{"compound": "Sb substituting for Si in plane 5 (site 8, 4 Si neighbors) at the a-Ti0.50Si0.50/Si interface, wide sample 1", "method": "HSE06 (our DFT code, unrelaxed, spin orbit: False)", "segregation energy with respect to a bulk site [eV]": -0.28, "shift in the Schottky barrier for electrons [eV]": -0.490}
{"compound": "substitutional B on Si site 4 (3 Ti, 2 Ge and 2 Si neighbors) in the amorphous Ti0.50(Si,Ge)0.50 contact layer on Si0.5Ge0.5 (sample 4)", "method": "r²SCAN (VASP, relaxed)", "segregation energy with respect to a bulk site [eV]": -0.52, "shift in the Schottky barrier for electrons [eV]": -0.067, "volume expansion caused by the dopant [Å³]": -2.55}
{"compound": "In for Ge in the film (site 15, with 5 Ti, 2 Ge and 2 Si as neighbours) at a contact of amorphous Ti0.50(Si,Ge)0.50 on Si0.5Ge0.5, wide sample 4", "method": "r²SCAN (VASP, unrelaxed, spin orbit: False)", "segregation energy with respect to a bulk site [eV]": -0.3, "shift in the Schottky barrier for electrons [eV]": 0.004}
{"compound": "Si-site P at the junction of amorphous Ti0.50(Si,Ge)0.50 with Si0.5Ge0.5 (wide sample no. 10, plane 3, site no. 1, local environment: 1 Ge, 3 Si)", "method": "HSE06 + SOC", "segregation energy with respect to a bulk site [eV]": -0.86, "shift in the Schottky barrier for electrons [eV]": -0.346}
{"compound": "S substituting for Si in plane 3 (site 1, 4 Si neighbors) at the a-Ti0.50Si0.50/Si interface, wide sample 7", "method": "HSE06 + SOC", "segregation energy with respect to a bulk site [eV]": -1.96, "shift in the Schottky barrier for electrons [eV]": -0.235}
{"compound": "Sb for Si in plane 4 (site 1, with 4 Si as neighbours) at a contact of amorphous Ni0.50Si0.50 on Si, sample 1", "method": "r²SCAN (VASP, relaxed)", "segregation energy with respect to a bulk site [eV]": -0.37, "shift in the Schottky barrier for electrons [eV]": -0.722, "volume expansion caused by the dopant [Å³]": 7.24}
{"compound": "a-Ti0.33Si0.67/Si interface (sample 4) with C in a cavity of the amorphous film (site 1, no adjacent atoms)", "method": "r²SCAN (VASP, relaxed, k points: 4)", "segregation energy with respect to a bulk site [eV]": -0.18, "shift in the Schottky barrier for electrons [eV]": 0.001, "volume expansion caused by the dopant [Å³]": 3.53}
{"compound": "As for Si in plane 3 (site 2, with 2 Ge and 2 Si as neighbours) at a contact of amorphous Ti0.50(Si,Ge)0.50 on Si0.5Ge0.5, sample 12", "method": "HSE06 + SOC", "segregation energy with respect to a bulk site [eV]": -0.79, "shift in the Schottky barrier for electrons [eV]": -0.920}
{"compound": "a-Ti0.50Si0.50/Si (contact sample 1, dopant: In_Si, plane 3, site 2, NN: 4 Si)", "method": "r²SCAN (VASP, relaxed, k points: 4, spin orbit: False)", "segregation energy with respect to a bulk site [eV]": -0.38, "shift in the Schottky barrier for electrons [eV]": 0.360, "volume expansion caused by the dopant [Å³]": 6.12}
{"compound": "interstitial Se in the amorphous film of an a-Ti0.50Si0.50/Si contact (site 2, 2 Ti and 6 Si neighbors, sample 1)", "method": "r²SCAN (VASP, relaxed, cutoff ev: 420, datasets: semicore)", "segregation energy with respect to a bulk site [eV]": -1.86, "shift in the Schottky barrier for electrons [eV]": 0.06, "volume expansion caused by the dopant [Å³]": 13.5}
{"compound": "As for Si in plane 1 (site 2, with 2 Ti and 2 Si as neighbours) at a contact of amorphous Ti0.50Si0.50 on Si, sample 10", "method": "HSE06 + SOC", "segregation energy with respect to a bulk site [eV]": -1.16, "shift in the Schottky barrier for electrons [eV]": -0.07}
{"compound": "Ga substituting for Si in atomic layer 1 of the interface between amorphous Ti0.50Si0.50 and Si (site 3, coordinated by 4 Ti and 2 Si, sample 6)", "method": "HSE06 + SOC", "segregation energy with respect to a bulk site [eV]": -1.17, "shift in the Schottky barrier for electrons [eV]": 0.06}
{"compound": "P-doped a-Ti0.50Si0.50/Si contact (wide sample 6, dopant on Si site 5 in plane 1, coordination: 1 Ti + 4 Si)", "method": "r²SCAN (VASP, unrelaxed, cells: 2)", "segregation energy with respect to a bulk site [eV]": -0.4, "shift in the Schottky barrier for electrons [eV]": -0.089}
{"compound": "As-on-Si substitution with 4 Co and 2 Si neighbours in the film of the a-Co0.50Si0.50-on-Si contact (site 2, sample 1)", "method": "HSE06 (our DFT code, unrelaxed, k points: 2)", "segregation energy with respect to a bulk site [eV]": -0.29, "shift in the Schottky barrier for electrons [eV]": -0.05}
{"compound": "Al in a void of the film (site 1, with 2 Ti and 6 Si as neighbours) at a contact of amorphous Ti0.50Si0.50 on Si, wide sample 3", "method": "r²SCAN (VASP, relaxed, k points: 3)", "segregation energy with respect to a bulk site [eV]": -0.57, "shift in the Schottky barrier for electrons [eV]": 0.005, "volume expansion caused by the dopant [Å³]": 18.5}
{"compound": "a-Ti0.50Ge0.50/Ge (contact sample 2, dopant: P_Ge, plane 3, site 1, NN: 4 Ge)", "method": "HSE06 + SOC", "segregation energy with respect to a bulk site [eV]": -0.74, "shift in the Schottky barrier for electrons [eV]": -0.381}
{"compound": "B for Si in plane 1 (site 1, with 3 Ti and 3 Si as neighbours) at a contact of amorphous Ti0.50Si0.50 on Si, sample 11", "method": "HSE06 + SOC", "segregation energy with respect to a bulk site [eV]": -0.61, "shift in the Schottky barrier for electrons [eV]": 0.03}
{"compound": "Si-site S at the junction of amorphous Ti0.50(Si,Ge)0.50 with Si0.5Ge0.5 (wide sample no. 3, plane 4, site no. 3, local environment: 2 Ge, 2 Si)", "method": "HSE06 + SOC", "segregation energy with respect to a bulk site [eV]": -1.39, "shift in the Schottky barrier for electrons [eV]": -0.367}
{"compound": "Se-on-Ge substitution with 2 Ni and 3 Ge neighbours in the film of the a-Ni0.50Ge0.50-on-Ge contact (site 2, sample 3)", "method": "r²SCAN (our DFT code, on VASP's structure)", "segregation energy with respect to a bulk site [eV]": -1.58, "shift in the Schottky barrier for electrons [eV]": -0.134}
{"compound": "a-Hf0.50Si0.50/Si (contact sample 2, dopant: P_Si, plane 5, site 1, NN: 4 Si)", "method": "r²SCAN (VASP, unrelaxed, k points: 4, spin orbit: False)", "segregation energy with respect to a bulk site [eV]": -0.25, "shift in the Schottky barrier for electrons [eV]": -0.594}
{"compound": "Si-site Al at the junction of amorphous Ti0.50(Si,Ge)0.50 with Si0.5Ge0.5 (wide sample no. 3, plane 3, site no. 1, local environment: 1 Ge, 3 Si)", "method": "r²SCAN (VASP, unrelaxed, k points: 3)", "segregation energy with respect to a bulk site [eV]": -0.12, "shift in the Schottky barrier for electrons [eV]": 0.177}
{"compound": "Sb substituting for Si in atomic layer 2 of the interface between amorphous Co0.50Si0.50 and Si (site 4, coordinated by 1 Co and 4 Si, sample 2)", "method": "HSE06 + SOC", "segregation energy with respect to a bulk site [eV]": -0.97, "shift in the Schottky barrier for electrons [eV]": -0.440}
{"compound": "a-Mo0.33Si0.67/Si (contact sample 2, dopant: Sn_Si, plane 3, site 3, NN: 4 Si)", "method": "HSE06 (our DFT code, unrelaxed, spin orbit: False)", "segregation energy with respect to a bulk site [eV]": -0.17, "shift in the Schottky barrier for electrons [eV]": -0.008}
{"compound": "As for Si in plane 5 (site 2, with 4 Si as neighbours) at a contact of amorphous Hf0.50Si0.50 on Si, sample 2", "method": "HSE06 + SOC", "segregation energy with respect to a bulk site [eV]": -0.41, "shift in the Schottky barrier for electrons [eV]": -0.575}
{"compound": "substitutional Ga on Si site 2 (1 Ti, 2 Ge and 2 Si neighbors) in plane 1 of the amorphous Ti0.33(Si,Ge)0.67/Si0.5Ge0.5 interface (sample 2)", "method": "HSE06 + SOC", "segregation energy with respect to a bulk site [eV]": -0.53, "shift in the Schottky barrier for electrons [eV]": 0.119}
{"compound": "a-Co0.50Si0.50/Si (contact sample 2, dopant: P_Si, plane 3, site 3, NN: 4 Si)", "method": "r²SCAN (VASP, relaxed, k points: 4)", "segregation energy with respect to a bulk site [eV]": -0.66, "shift in the Schottky barrier for electrons [eV]": -0.560, "volume expansion caused by the dopant [Å³]": -1.39}
{"compound": "Sn substituting for Si in atomic layer 1 of the interface between amorphous Ti0.50Si0.50 and Si (site 1, coordinated by 3 Ti and 3 Si, sample 7)", "method": "r²SCAN (VASP, relaxed, force limit: 0.04, spin orbit: False)", "segregation energy with respect to a bulk site [eV]": -0.46, "shift in the Schottky barrier for electrons [eV]": -0.039, "volume expansion caused by the dopant [Å³]": 8.11}
{"compound": "Ga substituting for Si in atomic layer 1 of the interface between amorphous Co0.50Si0.50 and Si (site 2, coordinated by 3 Co and 4 Si, sample 1)", "method": "r²SCAN (VASP, relaxed)", "segregation energy with respect to a bulk site [eV]": -0.62, "shift in the Schottky barrier for electrons [eV]": 0.01, "volume expansion caused by the dopant [Å³]": 1.02}
{"compound": "sample 4 of the contact of amorphous Ti0.62(Si,Ge)0.38 on Si0.5Ge0.5 with Ge replaced by Se at plane 3, site 3 (3 Ge and 1 Si neighbours)", "method": "HSE06 + SOC", "segregation energy with respect to a bulk site [eV]": -1.37, "shift in the Schottky barrier for electrons [eV]": -0.373}
{"compound": "a-Ni0.50Si0.50/Si (contact sample 4, dopant: Sn_Si, plane 3, site 3, NN: 4 Si)", "method": "r²SCAN (VASP, unrelaxed, k points: 4, spin orbit: False)", "segregation energy with respect to a bulk site [eV]": -0.16, "shift in the Schottky barrier for electrons [eV]": -0.012}
{"compound": "a-Pt0.50Si0.50/Si (contact sample 2, dopant: Al_Si, plane 2, site 4, NN: 4 Si)", "method": "HSE06 + SOC", "segregation energy with respect to a bulk site [eV]": -0.64, "shift in the Schottky barrier for electrons [eV]": 0.152}
{"compound": "As substituting for Si in atomic layer 1 of the interface between amorphous Ni0.50Si0.50 and Si (site 4, coordinated by 1 Ni and 4 Si, sample 3)", "method": "HSE06 + SOC", "segregation energy with respect to a bulk site [eV]": -0.89, "shift in the Schottky barrier for electrons [eV]": -0.429}